1. monoclinic hafnium oxide, defect pair of a W dopant on a Hf site and a Zr dopant on a Hf site, charge 0, spin 1, about C1 symmetry, nucleus: Hf with 7 O at 2.04 to 2.25 Å, 3.42 Å from the atom with the most spin: PBEsol on HSE06 geometries net unpaired spin inside the atomic Voronoi polyhedron 0.011 electrons
2. 4H-SiC (space group P63mc), Si on C's site next to vanadium (V, which isn't a vacancy) on Si's site, 4H polytype, charge +2, spin 1/2, on the hexagonal site of C and the hexagonal site of Si, about Cs symmetry, nucleus: Si with 4 C at 1.82 to 1.95 Å and 1 V at 2.42 Å, 2.42 Å from the atom with the most spin, mean of 2 alike: PBEsol on HSE06 geometries net unpaired spin inside the atomic Voronoi polyhedron 0.012 electrons